First-principles data

Q: What does r2SCAN+rVV10 give for Cs2KNbPo4 (I-42m)?
A: The electron effective mass in the ab plane is 0.78 m_e and the c-axis electron effective mass is 1.2 m_e.